First-principles data

| crystal | theory | remark | standard deviation over sites of the effective correlation energy U [eV] |
|---|---|---|---|
| substitutional N at the O site in a-InGaZnO with In:Ga:Zn = 4:1:1 | DD-PBE0 | a learned potential made the glass; not checked against measurements, and a related check on crystals missed; a single hole may be bound too weakly | 0.61 |
| O interstitial defect in amorphous InGaZnO₄ | HSE06 (relaxed in HSE06) | a learned potential made the glass; not checked against measurements, and a related check on crystals missed | 0.46 |
| N dopant at the O site of amorphous In-Zn-O with cation ratio In:Zn = 1:2 | DFT-HSE06 | a learned potential made the glass; not checked against measurements, and a related check on crystals missed; a single hole may be bound too weakly | 0.54 |
| N on O's site in amorphous In-Ga-Zn oxide (In:Ga:Zn = 10:1:1) | DFT-HSE06 | a learned potential made the glass; not checked against measurements, and a related check on crystals missed; a single hole may be bound too weakly | 0.55 |